Computed values

HSE06 ΔSCF on r2SCAN+rVV10 geometries gives a C atom (in CF; bonded to F, and to O and Ga of the surface) of reacted CF2 (split into CF (on Ga and O) and F (on Ga and Zn)) on bare amorphous InGaZnO4 (coverage 0.86 per nm²) (remark: its lab check passed, but had no case like this; one small patch, and a learned potential made the glass; other products may be lower; less sure, as electrons probably drifted into a level that the hole pulls down) a C 1s binding energy (referenced to the vacuum level of the adsorbate-free surface, calibrated to one measured line) of 295.78 eV. HISS predicts that lead replacing silicon in α-quartz SiO$_2$ [P3$_2$21, #154] (M$_{tot}$ = 0 μ_B at q = 0, M$_{tot}$ = 1 μ_B at q = -1) (remark: such values missed their lab check) has a vertical emission energy for radiative electron capture at charge state 0 of 1.89 eV, a vertical photoionization energy for electron emission from charge state -1 of 5.13 eV, a vertical emission energy for radiative hole capture at charge state -1 of 3.85 eV and a vertical optical transition energy for hole ionization at q = 0 of 7.08 eV.